LDA predicts that rhombohedral Si2GeSn (11-20) (space group #160) (film thickness: 8.2 Å, termination: H) has a theoretical E_g of 1.09 eV. HSE06@PBE gives rhombohedral Sr2Cl2BrI (11-20) (space group #160) (t_film = 9.6 Å) a theoretical E_g of 4.73 eV. LDA gives a sheet of Ga2SeS (space group P3m1) (2 layers) a theoretical E_g of 1.62 eV. Experiment gives Si0.5Ge0.5 (alloy, amorphous) an optical gap of 1.43 eV (film, hydrogenated a-Si,Ge:H, about 50 at.% Ge, magnetron sputtered, Tauc plot). WC predicts that zinc-blende SiGe (110) (film thickness: 5.9 Å, termination: H) has a theoretical E_g of 1.55 eV. PBE predicts that monoclinic Hg2As3I (001) (space group #15) (t_film = 4.2 Å) has a theoretical E_g of 1.25 eV. PBE gives orthorhombic CoNi2Al3 (100) (space group #65) (t_film = 6.1 Å) a theoretical E_g of 0.00 eV. r2SCAN gives monoclinic Rb6IBr5 (space group #12) a theoretical E_g of 4.51 eV. PBE gives the (001) surface of Pt2Pd3 (space group Immm) (7.0 Å film) a theoretical E_g of 0.00 eV.